antipolar o-Hf$_{0.5}$Zr$_{0.5}$O$_{2}$ (Pbca) with 3.12% Ba cation substitution compensated by 1.56% vacancies on the O sublattice, clamped to the polar phase's (111) plane at -3% biaxial strain, in its own lowest orientation, one quasi-random Zr16Hf15BaO63 cell by DFT (LDA) (remark: not checked against measurements) → smallest pseudocubic lattice constant 4.928 Å, median of the three pseudocubic lattice parameters 5.003 Å, longest pseudocubic lattice constant 5.152 Å
Hf$_{0.5}$Zr$_{0.5}$O$_{2}$ with the monoclinic P21/c structure and dual cation substitution by La (12.5%) and Mo (6.25%), stress-free, one quasi-random Hf13Zr13La4Mo2O64 cell by r²SCAN+rVV10 (remark: not checked against measurements; the monoclinic phase is strongly distorted) → smallest pseudocubic lattice constant 5.153 Å, median of the three pseudocubic lattice parameters 5.205 Å, longest pseudocubic lattice constant 5.464 Å
baddeleyite-type HfO$_{2}$ (P21/c) containing compensating V_O on 1.56% of the O sublattice and 6.25% La (cation basis) that fills in turn neighboring cation planes whose normal is the polar phase's b axis, stress-free, Hf30La2O63 cell by r²SCAN+rVV10 (remark: not checked against measurements) → smallest pseudocubic lattice constant 5.115 Å, median of the three pseudocubic lattice parameters 5.217 Å, longest pseudocubic lattice constant 5.270 Å
antipolar o-HfO$_{2}$ (Pbca) with 12.5% Sc cation substitution compensated by 3.12% vacancies on the O sublattice, clamped to the polar phase's (111) plane at -2% biaxial strain, in its own lowest orientation, one quasi-random Hf28Sc4O62 cell by DFT (LDA) (remark: not checked against measurements) → smallest pseudocubic lattice constant 4.941 Å, median of the three pseudocubic lattice parameters 4.996 Å, longest pseudocubic lattice constant 5.107 Å
non-polar orthorhombic (Pbcn) HfO2 with Sr on 3.12% of the cation sites, compensating vacancies on 1.56% of the O sites and uncompensated vacancies on 3.12% of the O sites, stress-free, one quasi-random Hf31SrO61 cell by r²SCAN+rVV10 (remark: not checked against measurements; an electronic state is unsure) → smallest pseudocubic lattice constant 4.938 Å, median of the three pseudocubic lattice parameters 5.189 Å, longest pseudocubic lattice constant 5.651 Å
antipolar o-HfO$_{2}$ (Pbca) with 6.25% Gd cation substitution compensated by 1.56% vacancies on the O sublattice, clamped to the polar phase's (001) plane at +1% biaxial strain, in its own lowest orientation, one quasi-random Hf30Gd2O63 cell by r²SCAN+rVV10 (remark: not checked against measurements) → smallest pseudocubic lattice constant 4.994 Å, median of the three pseudocubic lattice parameters 5.087 Å, longest pseudocubic lattice constant 5.303 Å
Ca-doped m-Hf$_{0.75}$Zr$_{0.25}$O$_{2}$ (P21/c), 3.12 cat% Ca, with 1.56% compensating O vacancies, stress-free, one quasi-random Hf23Zr8CaO63 cell by DFT-r2SCAN (remark: not checked against measurements) → smallest pseudocubic lattice constant 5.136 Å, median of the three pseudocubic lattice parameters 5.196 Å, longest pseudocubic lattice constant 5.313 Å
antipolar Pbca ZrO$_{2}$ co-doped with 3.12% V on the cation sublattice and 1.56% N on the anion sublattice, stress-free, one quasi-random Zr31VO63N cell by DFT-r2SCAN (remark: not checked against measurements) → smallest pseudocubic lattice constant 5.034 Å, median of the three pseudocubic lattice parameters 5.091 Å, longest pseudocubic lattice constant 5.261 Å
antipolar o-Hf$_{0.5}$Zr$_{0.5}$O$_{2}$ (Pbca) with 6.25% Ba cation substitution compensated by 3.12% vacancies on the O sublattice, clamped to the polar phase's (001) plane at -2% biaxial strain, in its own lowest orientation, one quasi-random Hf15Zr15Ba2O62 cell by DFT-r2SCAN (remark: not checked against measurements) → smallest pseudocubic lattice constant 4.950 Å, median of the three pseudocubic lattice parameters 5.206 Å, longest pseudocubic lattice constant 5.308 Å
tetragonal (P42/nmc) Hf0.5Zr0.5O2 with Tb on 6.25% of the cation sites and compensating vacancies on 1.56% of the O sites, stress-free, one quasi-random Hf15Zr15Tb2O63 cell by DFT-PBEsol (remark: not checked against measurements) → smallest pseudocubic lattice constant 5.075 Å, median of the three pseudocubic lattice parameters 5.087 Å, longest pseudocubic lattice constant 5.154 Å
monoclinic (P21/c) Hf0.5Zr0.5O2 with Tm on 12.5% of the cation sites and compensating vacancies on 3.12% of the O sites, stress-free, one quasi-random Hf14Zr14Tm4O62 cell by r²SCAN+rVV10 (remark: not checked against measurements) → smallest pseudocubic lattice constant 5.154 Å, median of the three pseudocubic lattice parameters 5.212 Å, longest pseudocubic lattice constant 5.306 Å
monoclinic (P21/c) ZrO2 with Sr on 3.12% of the cation sites, compensating vacancies on 1.56% of the O sites and uncompensated vacancies on 1.56% of the O sites, stress-free, one quasi-random Zr31SrO62 cell by r²SCAN+rVV10 (remark: not checked against measurements) → smallest pseudocubic lattice constant 5.129 Å, median of the three pseudocubic lattice parameters 5.244 Å, longest pseudocubic lattice constant 5.287 Å